First-principles data

formula  system  theory  remark  estimated kinetic energy of outward center-of-mass motion of escaped HfCl₄ for a recoil of 12.88 eV [eV]
initially bare amorphous HfO₂, with O replaced by 2 Cl at 2.5 per nm²  recoil ejection of HfCl4 from the surface, kick along the outward normal to the entire HfCl₄ group with the ligands it shares with neighbours, 2 Hf–O and 4 Cl–Hf surface bonds, Hf 2.38 Å beneath the top atom, cell area 1.19 nm², 0 K  r2SCAN molecular dynamics  not checked against measurements; may be off, as the trajectory didn't conserve energy well; a learned potential made the glass  0.45